Simulation summary

According to r²SCAN+rVV10, a C atom (bonded to 2 C and N) of intact adsorbed aniline on hydroxylated α-Al2O3(0001) surface with 5.1 terminal and 5.1 bridging OH groups per nm² (adsorbate coverage of 0.73 per nm²) (remark: at best metastable, as a reacted form is lower; a bond of the surface opens) has an interatomic distance between bonded C atoms of 1.39 angstrom, a bonded C–N distance of 1.45 angstrom and a z coordinate relative to the highest non-hydrogen atom of the slab without adsorbate of 1.0 angstrom.
According to r2SCAN, the carbon self-interstitial in diamond (carbon) (charge state -2, Cs symmetry) (remark: the structure may be metastable in r2SCAN) has a length of the defect's shortest C-C bond of 1.331 angstrom and a net μ_spin of 0 μB.